Computed values

formula  system  functional  remark  calculated electronic band gap (counting any defect levels) [eV]
Zn/Si co-substituted wurtzite AlN with cation-site fractions of 16.7% Zn and 16.7% Si  (0001) film at +2% biaxial strain, one quasi-random Al32Zn8Si8N48 cell  HSE06 on r²SCAN+rVV10 geometries  this method missed its lab check  3.86